Simulation summary

trigonal Pt₃Si₆Ti (P3m1) by DFT (r2SCAN) -> density of states within about 0.4 eV of the Fermi level 0.347 states/eV per atom
hexagonal C₂Hf₄InSb (P6̄m2), (112̄0) slab, 8.3 Å thin film by DFT-LDA -> work function 3.60 eV
rhombohedral C₅Hf₂Nb₂W (R3m), silicon substituting for carbon (SiC) (next to 6 Hf), 1 of 20 replaced by MACE-MPA-0 (machine-learned potential) -> substitution energy 3.49 eV
BaPd2Al (Pmmn), (010) surface, 10.4 Å film by DFT (r2SCAN) -> mean distance to the nearest neighbour 2.743 Å, distance between the film's outermost nuclei 9.483 Å, shortest distance between two atoms 2.530 Å
hexagonal Al₆Ge₂Rh (P6̄2m), (101̄0) slab, 5.8 Å thin film by DFT (PBEsol) -> surface energy 0.92 J/m2
orthorhombic iridium(III) sulfide (Pbcn), lead substituting for iridium (PbIr), 1 of 16 replaced by DFT (PBEsol) -> substitution energy 2.37 eV
MgZn7Se2Te6 (P1), neutral Se-on-Te antisite (site 5 of 6), 32-atom cell, from the pure elements by r2SCAN+rVV10 -> formation energy -0.75 eV
XA-type CoGaMn₂ by DFT (r2SCAN) (remark: doubtful: the run may have ended in a false, metastable or unconverged electronic or spin state) -> formation energy -0.15 eV/atom
orthorhombic Al₄Ba₇Ge₉ (Fmm2), tin substituting for aluminum (SnAl) (4-fold site), 1 of 8 replaced by vdW-DF-cx -> density of states within about 0.4 eV of the Fermi level 0.326 states/eV per atom
monoclinic Br₂O₂Pb₄S (C2/m) by HISS -> calculated smallest direct gap 2.762 eV, hole mass (harmonic mean over directions) 1.093 m_e
YPt3Ni2 (P6/mmm) by PBEsol+DMFT -> largest lasting moment of a d shell in the paramagnet 0.162 μB, largest instantaneous moment of a d shell 1.035 μB
tetragonal AlGeSc (P4/nmm) by PET-MAD-S 1.6 (machine-learned potential) -> lowest optical phonon at the zone centre (negative if imaginary) 82.87 cm⁻¹
monoclinic BiIO₂Ra (C2/c), sulfur substituting for oxygen (SO), 1 of 12 replaced by DFT (PBEsol) -> substitution energy 2.58 eV
AlCo₂Si, thin (110)-oriented layer, thickness ≈ 8 Å, indices referred to the ordered cell, In substituted for the outermost Al by GAM (remark: doubtful) -> work function 4.42 eV
tetragonal Ca₂CuSb (I4/mmm) by optB88-vdW -> volume 25.5 Å³/atom
BiF₂Sr₂, thin (101)-oriented layer, ca. 8 Å thick, in the ordered crystal's own setting by MS1 (remark: doubtful) -> work function 2.04 eV
orthorhombic Li₂N₁₂NaNb₃Sc₆ (Fmm2) by hybrid DFT (HSE06) -> volume 11.0 Å³/atom
monoclinic BC₅Si₄Ti₁₀ (P2/m) by hybrid DFT (HSE06) -> calculated band gap 0.00 eV
tetragonal Al₂CuIr₂NiZr₂ (P4̄m2), hafnium substituting for zirconium (HfZr), with 12.5% hafnium by DFT (r2SCAN) -> lattice constant a 4.424 Å, lattice constant c 6.252 Å, mean distance from the doped site to its 8 nearest neighbours 2.682 Å, change in volume per atom -0.215 %
NiRh2O4 (I41/amd), S substituting for O, 1 in 16 by DFT (PBEsol) -> lattice constant a 5.996 Å, lattice constant c 8.534 Å, mean distance from the doped site to its 4 nearest neighbours 2.166 Å, change in volume per atom 2.709 %
cubic BAs (F-43m), (110) surface, 16.9 Å film by DFT-LDA -> ionization potential 5.32 eV
C54 titanium disilicide (Fddd), iridium substituting for silicon (IrSi), 1 of 24 replaced by PET-OMat-S (machine-learned potential) -> substitution energy 0.54 eV
monoclinic BaGaSb₃Sn (P2₁/m) by DFT (PBEsol) (remark: without LO-TO splitting) -> highest zone-center phonon 186 cm-1
hexagonal Al₃Co₂Ti₃ (P6̄2m), neutral antisite titanium on the aluminum sublattice (TiAl), calculated in a cell of 24 atoms by vdW-DF2 -> density of states within about 0.4 eV of the Fermi level 0.826 states/eV per atom